With GW (G₀W₀@HSE06), we obtain for SiBiSe3 in R-3 a calculated smallest direct gap of 1.733 eV.